Sr6SiSn2 [P-62m] was studied in PET-MAD-S 1.6 (machine-learned potential), where its heat of formation equals -0.64 eV/atom.
Within r²SCAN, Al5ScN6(10-10) [P31m] (4.8 Å thick film) is found to have a specific surface energy of 2.46 J/m².
Within r²SCAN+SOC, Sn substituting for In (site 1 of 3) in In3Ga3P2Sb4 [Cm] (1 in 9) (remark: doubtful: it includes the strain energy of another functional's geometry) is found to have a substitution energy E_sub of 0.55 eV.
Within GGA-PBEsol, AlGaSc(0 1 0) [Pnma] (8.1 Å thick film) is found to have a theoretical energy gap of 0.00 eV.
Pt4Rh4W(0 0 1) [I4/mmm] (5.8 Å thick film) was studied in r²SCAN, where its specific surface energy equals 2.60 J/m².
Within TM, InZnNO(0 1 0) [Pmc21] (11.6 Å thick film) is found to have a valence band maximum below the vacuum level of 5.39 eV.
MoHfO4(1 1 0) [I41/amd] (7.0 Å thick film) was studied in N12, where its theoretical energy gap equals 0.36 eV.
Within r²SCAN, a neutral vacancy on the gold sublattice (VAu) in InAu [P21/m] (24-site supercell, μ_Au at the Au-rich limit) is found to have an energy of formation of 0.92 eV.
TaHf2VC4(11-20) [R-3m] (7.9 Å thick film) was studied in PET-OMAD-S (machine-learned potential), where its specific surface energy equals 3.47 J/m².
A neutral vacancy on the niobium sublattice (VNb) (16-fold site) in NbBe3 [R-3m] (supercell size: 48 atoms) was studied in GGA-PBEsol, where its electronic density of states near the Fermi level (within about 0.4 eV) equals 0.364 states/eV per atom.
CuKS [Cmcm] was studied in HSE06, where its average volume per atom equals 21.9 A^3/atom.
Within GGA-PBEsol, RhIn5 [I4/mcm] is found to have an electronic density of states near the Fermi level (within about 0.4 eV) of 0.404 states/eV per atom.
Zinc at the indium position (ZnIn) in InNbMg2 [P4/mmm] (substitution level 1/8) was studied in r²SCAN+SOC, where its electronic density of states near the Fermi level (within about 0.4 eV) equals 0.375 states/eV per atom.
Within GGA-PBEsol, ordered Zr0.25Ti0.75Pd3 [P-3m1] is found to have a bulk modulus K of 204 GPa.
Sr2CaV2O7 [Amm2] was studied in r²SCAN, where its heat of formation equals -3.02 eV/atom.
Within r²SCAN, NbTiCN [C2/m] is found to have a heat of formation of -1.24 eV/atom.
Fe2Te [P-3m1] was studied in OFR2 (remark: doubtful: it includes the strain energy of another functional's geometry), where its heat of formation equals 0.01 eV/atom.
SnSiO4 [C2221] was studied in rSCAN (remark: doubtful: it includes the strain energy of another functional's geometry), where its heat of formation equals -2.19 eV/atom.
Within GGA-PBEsol, a neutral nickel-on-cobalt antisite defect (NiCo) (next to 2 Co, 4 Fe, 4 Ni and 2 Pt) in Ni3PtCo2Fe2 [Pmm2] (supercell size: 32 atoms) is found to have an electronic density of states near the Fermi level (within about 0.4 eV) of 0.871 states/eV per atom, a spin polarization around the Fermi energy of -46.89 %, a total magnetization of the cell of 43.85 μB and a largest local magnetic moment (spin contribution) of 2.927 μB.
Within GGA-PBEsol, Bi3AsS3(0 1 0) [P21/m] (8.2 Å thick film) is found to have an EA of 4.34 eV.
Cd2MgO3(0 1 0) [Cc] (10.4 Å thick film) was studied in GGA-PBEsol, where its theoretical energy gap equals 1.01 eV.
Germanium at the phosphorus position (GeP) (next to 1 P) in Ba5P4 [Cmce] (substitution level 1/16) was studied in r²SCAN, where its total magnetization of the cell equals 1 μB and its largest local magnetic moment (spin contribution) equals 0.189 μB.
GaAl2AsSb2 [Cm] was studied in ωB97X, where its theoretical largest energy gap near the Fermi level equals 5.567 eV and its theoretical HOMO-LUMO gap equals 5.567 eV.
Within PET-OMAD-S (machine-learned potential), RuNb4 [R-3m] is found to have an elastic constant C44 of 78.45 GPa, a highest Γ-point phonon frequency of the simulation cell of 224.6 1/cm, a Voigt-Reuss-Hill Poisson ratio ν_VRH of 0.344, a longitudinal sound velocity vl (polycrystalline) of 5.390 km s⁻¹, a vt (polycrystal) of 2.629 km s⁻¹ and a θD^el of 344.7 K. In the lab, Nb0.8Ru0.2 (alloy, Im-3m) shows a Debye temperature of 330 K.
Within GGA-PBEsol, Ag4Si [P-421c] is found to have an electronic density of states near the Fermi level (within about 0.2 eV) of 0.093 states/eV per atom, an isotropic shear modulus μ (Hill approximation) of 39.70 GPa, an E_Hill of 105.3 GPa, an elastic constant C11 of 135.6 GPa, an elastic constant C12 of 83.09 GPa and an elastic constant C13 of 81.21 GPa.
Within r²SCAN, a (001)-cut slab of Al2Cu3Au2 (thickness t ≈ 13 Å (ordered-cell indices), In substitution at the outermost Al sites) is found to have a work function Φ of 4.27 eV.
A neutral vacancy on the magnesium sublattice (VMg) (site 2 of 2) in Zn5Mg2S7 [R3m] (supercell size: 42 atoms) was studied in r²SCAN+D4 (remark: doubtful: the moment doesn't fit the electron count, so bands are partly filled on this k-mesh), where its total magnetization of the cell equals 1.826 μB and its largest local magnetic moment (spin contribution) equals 0.355 μB.
Within r²SCAN, a (110) film of Nb3Au2 (about 10 Å thick) is found to have a work function Φ of 4.69 eV.
Within MACE-MPA-0 (machine-learned potential), CuNiV2 [P4/mmm] is found to have an elastic constant C44 of 106.8 GPa, a Voigt-Reuss-Hill Poisson ratio ν_VRH of 0.343, a longitudinal sound velocity vl (polycrystalline) of 5.529 km s⁻¹, a vt (polycrystal) of 2.700 km s⁻¹ and a θD^el of 389.3 K.
A neutral B interstitial in Pt2Cu3Al4 [P2/m] (36-atom cell) was studied in GGA-PBEsol, where its electronic density of states near the Fermi level (within about 0.4 eV) equals 0.353 states/eV per atom.
Ga2Au2MgSr(10-10) [P-3m1] (3.9 Å thick film) was studied in HSE06, where its theoretical energy gap equals 0.00 eV.
Within GGA-PBEsol, CrKSeTe [R3m] is found to have a net magnetic moment μ of 0.75 μ_B/atom.